Compound, Symmetry, Case, Theory, Remark, Result
Al3Ti (titanium trialuminide), I4/mmm, D022 structure, DFT-r2SCAN, not checked against measurements, ballistic conductance per cross-sectional area of the bulk crystal for [010] transport at room temperature 0.551 ×10¹⁵ S/m²
the reaction Mo(CH2CHCH2)Cp(CO)2(g) + 3 H2(g) → Mo(s) + 4 C2H4(g) + 2 CO(g), -, -, optB88-vdW//rev-vdW-DF2, "this method missed its lab check, putting depositions too far uphill", "ΔE_rxn (electronic) 2.31 eV; thermodynamic driving force as ΔG of reaction at 200 °C, each gas at 1 bar 0.56 eV; thermodynamic driving force as ΔG of reaction at 300 °C, each gas at 1 bar 0.14 eV; thermodynamic driving force as ΔG of reaction at 400 °C, each gas at 1 bar -0.25 eV"
4H-SiC, P63mc, "Pd on Si's site, 4H polytype, hexagonal (h) Si site, charge -1, 3 unpaired electrons, no free-carrier scattering, 1e20 defects/cm³, averaged over directions", r2SCAN + T-matrix and Boltzmann transport, this method missed its lab check on dopants that give free carriers; the defect's scattering is probably a little low; leaves out scattering by the defect's spin or reorientation, lattice thermal conductivity reduction at room temperature 62 %; additional thermal resistivity at room temperature 3.8 m K/kW
silicon-I, -, "Mn on a lattice site, neutral, 3 unpaired electrons, 1e20 defects/cm³", r2SCAN + T-matrix and Boltzmann transport, "this method missed its lab check; leaves out scattering by the defect's spin or reorientation; rough, as its electronic state depends on the k-points; sensitive to a small gap between the defect's levels", mean defect-induced phonon scattering rate at 1 THz 14 ns⁻¹; mean defect-induced phonon scattering rate at 1.5 THz 670 ns⁻¹; mean defect-induced phonon scattering rate at 2 THz 290 ns⁻¹; mean defect-induced phonon scattering rate at 3 THz 300 ns⁻¹; mean defect-induced phonon scattering rate at 4 THz 160 ns⁻¹; mean defect-induced phonon scattering rate at 6 THz 130 ns⁻¹
P2O5-SiO2 glass with an atomic ratio Si:P of 8:1 (model composition Si32P4O74), -, "reaction Si-O + H2O → Si-OH + H-O of one molecule with one Si-O bond, at the bond with the lowest transition state found", r2SCAN+rVV10, "barely checked against measurements; the glass is a bond-switching model; probably about 0.2 eV too low, to judge by coupled cluster on molecules", activation energy relative to the molecule's lowest-energy state next to the bond 0.83 eV
gas-phase dissociative electron attachment e⁻ + SiH(NEt2) → SiH⁻ + NEt2, -, -, PBE0-D3(BJ)//ωB97X-D3(BJ), not checked against measurements, minimum energy thermochemically required for the reaction at 0 K 2.54 eV
an O vacancy near the interface of amorphous Al2O3 on amorphous In3GaZn2O8, -, "6.8 Å into the amorphous In3GaZn2O8 from interface 1, at a site bonded to 1 Ga + 1 In + 2 Zn", DFT-HSE06, one site in one model; this method missed its lab check, "a_iso (67Zn, atom with the most spin, q = +1) 404.6 MHz"
ordered In0.125Al0.875N, Cm, "Ru interstitial defect, an ordered alloy", DFT-HSE06, a lower state may be missing; this method missed its lab check on levels, zero-phonon line for hole capture in charge state +1 3.22 eV; Franck–Condon shift for hole capture at charge +1 1.16 eV; mean phonon energy Eph for capture of a hole by the +1 charge state 60 meV; lower-bound Huang-Rhys factor for capture of a hole by the defect with charge +1 19.2; classical barrier for nonradiative hole capture in charge state +1 0.91 eV; luminescence band maximum for radiative capture of a hole by the defect with charge +1 2.05 eV
YTe3 (yttrium tritelluride), Cmcm, "r2SCAN structure, axes a < c < b", DFT-r2SCAN, "without dispersion, so weakly bound layers or chains may lie too far apart", "ballistic-limit conductance per cross-sectional area, current crossing the (001) plane 0.487 ×10¹⁵ S/m²; ballistic-limit conductance per cross-sectional area, current crossing the (100) plane 0.487 ×10¹⁵ S/m²; ballistic-limit conductance per cross-sectional area, current crossing the (010) plane 0.0224 ×10¹⁵ S/m²; ballistic-limit conductance per cross-sectional area, current crossing the (110) plane 0.480 ×10¹⁵ S/m²; ballistic-limit conductance per cross-sectional area, current crossing the (101) plane 0.407 ×10¹⁵ S/m²; ballistic-limit conductance per cross-sectional area, current crossing the (011) plane 0.481 ×10¹⁵ S/m²"
amorphous In-Ga oxide (In:Ga = 1:1), -, "O atom (bonded to 3 In and 1 Ga; 2.66 Å from the defect) at an O vacancy (charge +2; the missing O was bonded to 3 In; nearest metals In at 1.9 Å, In at 2.3 Å, In at 2.4 Å, In at 3.1 Å and Ga at 3.2 Å)", HSE06 on r2SCAN geometries, such values missed their lab check; a learned potential made the glass, ¹⁷O quadrupole coupling constant (C_Q) 1.50 MHz
"hydroxylated monoclinic HfO2(-111), with 2.3 terminal OH and 2.3 bridging OH per nm²", -, "O atom (in HMoO3; bonded to Mo, and to Hf of the surface; one of 2 alike) of the adsorbed product of the step O-MoO2Cl* + H2O → O-MoO2(OH)* + HCl (earlier: MoO2Cl2 binds at O-H and loses Cl as HCl), coverage 0.76 per nm²", r2SCAN ΔSCF on r2SCAN+rVV10 geometries, "its lab check passed, but had no case like this; the product may have lower forms", "O 1s core ionization energy (relative to the vacuum level of the surface with no adsorbate, calibrated using one experimental peak) 535.88 eV; O 1s binding energy shift relative to the substrate peak 0.67 eV; O 1s BE shift from the substrate line (initial-state part only) 0.83 eV; O 1s final-state shift vs. the substrate line -0.16 eV"
bare CoSi2(111) slab whose topmost trilayer is Si–Co–Si, -, "surface Co atom (bonded to 7 Si, and to Si of the adsorbate; 0.4 Å below the adsorbate-free surface's top heavy atom) beside reacted SiHCl3 (split into Cl2Si (on Co and Si), H (on Si) and Cl (on Co and Si)), coverage 0.91 per nm²", r2SCAN on r2SCAN+rVV10 geometries, other products may be lower, "net Bader charge of the cobalt atom in the ground state -1.15 e; Q_Bader of Co (final state, incl. core-hole charge) -0.85 e"